When niobium-site molybdenum in NbRhCu₄ (space group F4̄3m, No. 216) (1 of 4 replaced) is calculated with r2SCAN-L, the density of electronic states g(E) within roughly 0.4 eV on either side of the Fermi level is 0.503 states/eV per atom.
We ran LDA on niobium-site zirconium in Nb₂C (space group P3̄m1, No. 164) (1 of 18 replaced) and found that its density of electronic states g(E) within roughly 0.4 eV on either side of the Fermi level is 0.556 states/eV per atom.
We ran MS1 on Zn substituting for Ni in Pd4NiCuSn2 (space group Pmmm) (1 in 4) and found that its density of electronic states g(E) within roughly 0.4 eV on either side of the Fermi level is 0.440 states/eV per atom.
When a neutral V-on-W antisite (8-fold site) in V4W3 (space group I4/mmm) (35-atom cell) is calculated with HSE, the density of electronic states g(E) within roughly 0.4 eV on either side of the Fermi level is 0.851 states/eV per atom.
We ran HSE on the neutral iridium vacancy (next to 6 La and 3 Sb) in LaIrSb (space group P31m, No. 157) (27-site supercell) and found that its density of electronic states g(E) within roughly 0.4 eV on either side of the Fermi level is 0.359 states/eV per atom.
When tungsten-site vanadium (15-fold site) in W₃FeB₃ (space group Cmcm, No. 63) (1 of 18 replaced) is calculated with HSE, the density of electronic states g(E) within roughly 0.4 eV on either side of the Fermi level is 0.377 states/eV per atom.
We ran GGA-PBEsol on silicon-site phosphorus (next to 2 C) in Si₄C (space group I4₁/amd, No. 141) (1 of 40 replaced) and found that its density of electronic states g(E) within roughly 0.4 eV on either side of the Fermi level is 0.150 states/eV per atom.
We ran LDA on Fe₂Co (space group P3̄m1, No. 164) and found that its density of electronic states g(E) within roughly 0.4 eV on either side of the Fermi level is 1.077 states/eV per atom, its spin polarization near the Fermi level is -29.00 % and its largest on-site spin moment is 2.417 μ_B.